We ran ωB97X-D3(BJ) on the reactant complex of the gas-phase ligand exchange Sc(C2H5)Cl2 + Zn(C2H5)2 → Sc(C2H5)2Cl + Zn(C2H5)Cl (singlet) and found that its length of the Sc–Cl bond that is cleaved in the reaction is 2.36 angstrom, its Mayer bond order of the Sc–Cl bond broken in the reaction is 0.94, its length of the Zn–C bond that is cleaved in the reaction is 2.26 angstrom, its Mayer bond order of the Zn–C bond broken in the reaction is 0.40, its Sc–C distance (bond formed in the reaction) is 2.20 angstrom and its MBO(Sc–C) for the bond formed during the reaction is 0.69.